Computed values

[AFQMC on cohesion (with the RPA's size correction)] triclinic MoB2O6 in P1, no. 1: cohesive energy from auxiliary-field quantum Monte Carlo = 6.09 eV atom⁻¹, fraction of the cohesive energy due to electron correlation = 40 %
[AFQMC on cohesion (with the RPA's size correction)] orthorhombic yttrium oxycyanamide (Y2O2(CN2)) in Immm, no. 71: cohesive energy from auxiliary-field quantum Monte Carlo = 6.81 eV atom⁻¹, fraction of the cohesive energy due to electron correlation = 31 %
[AFQMC on cohesion (with the RPA's size correction)] monoclinic Y2SnSe4 in C2/m, no. 12: cohesive energy from auxiliary-field quantum Monte Carlo = 4.89 eV atom⁻¹, fraction of the cohesive energy due to electron correlation = 34 %
[AFQMC on cohesion (with the RPA's size correction)] baddeleyite (zirconia): cohesive energy from auxiliary-field quantum Monte Carlo = 7.67 eV atom⁻¹, fraction of the cohesive energy due to electron correlation = 31 %; vs experiment: cohesive energy 7.63 eV per atom (monoclinic, atomization enthalpy at 298 K, thermochemical cycle)
[AFQMC on cohesion (with the RPA's size correction)] stannite-type Cu2HgSiTe4: cohesive energy from auxiliary-field quantum Monte Carlo = 2.93 eV atom⁻¹, fraction of the cohesive energy due to electron correlation = 58 %
[AFQMC on cohesion (with the RPA's size correction)] tetragonal NaAsN2 in I-42d, no. 122: cohesive energy from auxiliary-field quantum Monte Carlo = 3.59 eV atom⁻¹, fraction of the cohesive energy due to electron correlation = 62 %
[AFQMC on cohesion (with the RPA's size correction)] monoclinic zirconium titanate (ZrTiO4) in C2/c, no. 15: cohesive energy from auxiliary-field quantum Monte Carlo = 7.16 eV atom⁻¹, fraction of the cohesive energy due to electron correlation = 37 %
[AFQMC on cohesion (with the RPA's size correction)] Cu2SiS3 in Imm2: cohesive energy from auxiliary-field quantum Monte Carlo = 4.10 eV atom⁻¹, fraction of the cohesive energy due to electron correlation = 48 %
[AFQMC on cohesion (with the RPA's size correction)] orthorhombic boron oxide (B2O3) in Pbcn, no. 60: cohesive energy from auxiliary-field quantum Monte Carlo = 6.62 eV atom⁻¹, fraction of the cohesive energy due to electron correlation = 27 %; vs experiment: B2O3 (phase not stated): cohesive energy 6.467 eV per atom (heats of formation)
[AFQMC on cohesion (with the RPA's size correction)] ZrSnO4 in Cmmm: cohesive energy from auxiliary-field quantum Monte Carlo = 6.26 eV atom⁻¹, fraction of the cohesive energy due to electron correlation = 37 %
[AFQMC on cohesion (with the RPA's size correction)] trigonal BaGeTeO6 in P312, no. 149: cohesive energy from auxiliary-field quantum Monte Carlo = 4.74 eV atom⁻¹, fraction of the cohesive energy due to electron correlation = 48 %
[AFQMC on cohesion (with the RPA's size correction)] orthorhombic magnesium tetraboride (MgB4) in Pnma, no. 62: cohesive energy from auxiliary-field quantum Monte Carlo = 5.25 eV atom⁻¹, fraction of the cohesive energy due to electron correlation = 28 %